r2SCAN on HSE06 geometries run on c-diindium trioxide, zinc–zinc complex (Zn_{In}–Zn_{In}), -1 charge state, spin-1/2, at In sites with 6 and 6 O neighbors at average distances of 2.18 and 2.19 Å respectively, near-C1 symmetry (remark: this charge is never the stable one) finished: net spin on all the In atoms = -0.02 electrons, net spin on all the O atoms = 0.98 electrons, net spin on all the Zn atoms = 0.04 electrons
DD-PBE0 on HSE06 geometries run on zinc-blende InP (F-43m), In on P's site, charge -1, spin 1/2, about Cs symmetry finished: net spin on all the In atoms = 0.62 electrons, net spin on all the P atoms = 0.38 electrons
PBEsol on HSE06 geometries run on elemental silicon, tellurium–indium complex (Te_{Si}–In_{Si}), charge state 0, total spin 1/2, approximate point group C3v (remark: the cell is far too small for this state) finished: net spin on all the In atoms = 0.01 electrons, net spin on all the Si atoms = 0.96 electrons, net spin on all the Te atoms = 0.03 electrons